Simulation summary

non-crystalline Al2O3 with 7.2 surface OH groups per square nanometer, reaction O-H* + Ru(tmm)(CO)3 → O-Ru(CO)3(tmm·H)* (Ru(tmm)(CO)3 = tricarbonyl(trimethylenemethane)ruthenium) at a full inhibitor layer of acetic acid (bound by AcOH + OH* → C2H3O2* + H2O; 5.4 per nm²), A = 1.11 nm² per cell by rev-vdW-DF2//r2SCAN+rVV10 (remark: not checked against measurements; a surface atom is drawn up, over an unknown barrier; from a constrained structure, not a true saddle; one patch of a glass that a learned potential made; the reference layer relaxed to a lower form; the slab has a lower form) -> transition-state energy (relative to the separated reactants) 3.57 eV, activation barrier (from the adsorbed state) 4.00 eV, shift of the transition-state energy by the inhibitor (inhibited less uninhibited surface, each at its best site) 2.88 eV
pristine W(110), reaction [C5H4N]* + Mo(NtBu)2(NMe2)2 → NMe2* + [C5H4N]Mo(NtBu)2(NMe2)* (Mo(NtBu)2(NMe2)2 = bis(tert-butylimido)bis(dimethylamido)molybdenum) at a full inhibitor layer of pyridine (bound by pyridine → C5H4N* + ½ H2; 4.7 per nm²), less one molecule per cell,, A = 1.48 nm² per cell by optB88-vdW//r2SCAN+rVV10 (remark: not checked against measurements) -> transition-state energy (relative to the separated reactants) 2.12 eV, activation barrier (from the adsorbed state) 3.36 eV, reaction energy (from the separated reactants to the adsorbed products) 1.06 eV
hydroxylated m-ZrO2(-111) with 4.5 bridging OH/nm², reaction [C4H9S]* + Ru(tmm)(CO)3 → [C4H9S]Ru(tmm)(CO)2* + CO (Ru(tmm)(CO)3 = tricarbonyl(trimethylenemethane)ruthenium) at a full inhibitor layer of butanethiol (bound by BuSH + OH* → C4H9S* + H2O; 3.0 per nm²), A = 1.33 nm² per cell by HSE06-D3(BJ)//r2SCAN+rVV10 (remark: not checked against measurements; an unconfirmed saddle) -> transition-state energy (relative to the separated reactants) 0.98 eV, activation barrier (from the adsorbed state) 1.88 eV
amorphous Si3N4 surface with 4.3 NH2 nm⁻² and 4.3 NH nm⁻², reaction [CH3O3S]* + HfCl4 → Cl* + [CH3O3S]HfCl3 at a full inhibitor layer of methanesulfonic acid (bound by MeSO3H + NH2* → CH3SO3* + NH3; 3.4 per nm²), less one molecule per cell,, A = 1.16 nm² per cell by rev-vdW-DF2//r2SCAN+rVV10 (remark: not checked against measurements; its edge-sharing tetrahedra may be unusually reactive; one patch of a glass that a learned potential made; the slab has a lower form) -> transition-state energy (relative to the separated reactants) 1.06 eV, activation barrier (from the adsorbed state) 2.07 eV, reaction energy (from the separated reactants to the adsorbed products) 0.70 eV, reaction energy (from the separated reactants to the separated products) 0.43 eV
pristine Mo(110), reaction Mo(cht)(CO)3 → Mo(cht)(CO)2* + CO* (Mo(cht)(CO)3 = tricarbonyl(cycloheptatriene)molybdenum) at a full inhibitor layer of 3-hexyne (bound by hexyne → C6H9* + ½ H2; 3.3 per nm²), A = 1.54 nm² per cell by r2SCAN+rVV10 (remark: not checked against measurements; a spectator ligand has slipped on or left its metal; an unconfirmed saddle) -> transition-state energy (relative to the separated reactants) 1.49 eV, activation barrier (from the adsorbed state) 2.18 eV, shift of the transition-state energy by the inhibitor (inhibited less uninhibited surface, each at its best site) 7.09 eV
α-AlF3(11-20), ligand transfer F* + TiCl4 → Cl* + TiFCl3, which hands Cl to a top Al atom (originally bonded to 5 F), surface area of 1.39 nm² per cell by rev-vdW-DF2//r2SCAN+rVV10 (remark: r2SCAN+rVV10 missed its lab check on barriers; a higher saddle may lie on the way; a lower path may exist) -> transition-state energy (relative to the separated reactants) -0.80 eV, reverse barrier (from the adsorbed products) 0.39 eV, overall barrier (largest rise from any state to a later one, desorption included) 1.31 eV
non-crystalline SiO2 with 4.1 surface OH groups per square nanometer, reaction [C2H3O2]* + Ru(dmpd)2 → dmpd* + [C2H3O2]Ru(dmpd) (Ru(dmpd)2 = bis(2,4-dimethylpentadienyl)ruthenium) at a full inhibitor layer of acetic acid (bound by AcOH + OH* → C2H3O2* + H2O; 3.4 per nm²), A = 1.45 nm² per cell by rev-vdW-DF2//r2SCAN+rVV10 (remark: not checked against measurements; a higher saddle may lie on the way; from a constrained structure, not a true saddle; one patch of a glass that a learned potential made; the slab has a lower form) -> transition-state energy (relative to the separated reactants) 2.97 eV, activation barrier (from the adsorbed state) 3.65 eV
hydroxylated hexagonal La2O3(0001), with 10.0 OH per nm², reaction aniline → NHPh* + H* (by N-H scission), 1.20 nm² cell by rev-vdW-DF2//r2SCAN+rVV10 (remark: r2SCAN+rVV10 missed its lab check on barriers; the slab has a lower form; the surface has many forms, and lower ones may exist) -> transition-state energy (relative to the separated reactants) -0.57 eV
a-SiBCN (8 at.% H, Si28B24N54C8H10 supercell), reaction Si-N + H2O → Si-OH + H-N of one molecule with one Si-N bond, one typical site: 1.74 Å bond, attacked Si with 4 N neighbors, leaving N with 1 B and 2 Si neighbors, angles to the bond 116° and 121° by rev-vdW-DF2 on r2SCAN+rVV10 geometries (remark: barely checked against measurements; the glass is a bond-switching model; other bonds change too; this glass's gap and easiest reactions may be those of defects; probably about 0.2 eV too low, to judge by coupled cluster on molecules; the attacked bond doesn't fully break) -> transition-state energy (relative to the free gas and the empty glass) 1.23 eV, activation barrier (from the molecule's lowest state beside the bond) 1.07 eV
wurtzite CoO(0001) with 5.7 bridging OH per nm² (a model of native cobalt oxide), reaction [C2H3O2]* + HfCl4 → Cl* + [C2H3O2]HfCl3* at a full inhibitor layer of acetic acid (bound by AcOH + OH* → C2H3O2* + H2O; 5.7 per nm²), less one molecule per cell,, A = 1.40 nm² per cell by rev-vdW-DF2//r2SCAN+rVV10 (remark: not checked against measurements; from a constrained structure, not a true saddle; the constraint may raise the top; this method nearly closes the oxide's gap) -> transition-state energy (relative to the separated reactants) 0.14 eV, activation barrier (from the adsorbed state) 1.91 eV
pristine Cu(111), reaction Hf(NEtMe)4 → Hf(NEtMe)3* + NEtMe* (Hf(NEtMe)4 = tetrakis(ethylmethylamido)hafnium) at a full inhibitor layer of butylphosphonic acid (bound by BuPO3H2 → PC4H10O3* + ½ H2; 5.4 per nm²), A = 1.48 nm² per cell by r2SCAN+rVV10 (remark: not checked against measurements; a surface atom is drawn up, over an unknown barrier; from a constrained structure, not a true saddle; its electronic state is in doubt) -> transition-state energy (relative to the separated reactants) 3.41 eV, activation barrier (from the adsorbed state) 4.00 eV, shift of the transition-state energy by the inhibitor (inhibited less uninhibited surface, each at its best site) 4.93 eV
phosphosilicate glass (PSG) with P:Si = 1:8 (Si32P4O74 model), reaction P=O + H2O → P(OH)-OH of one molecule with one P=O bond, for one 1.45 Å bond taken as typical, with the attacked P fourfold coordinated by O at 1.45, 1.55, 1.55 and 1.59 Å and the doubly bonded O 1-fold coordinated by P by r2SCAN on r2SCAN+rVV10 geometries (remark: barely checked against measurements; the glass is a bond-switching model; probably about 0.2 eV too low, to judge by coupled cluster on molecules) -> transition-state energy (relative to the free gas and the empty glass) 1.24 eV, activation barrier (from the molecule's lowest state beside the bond) 1.62 eV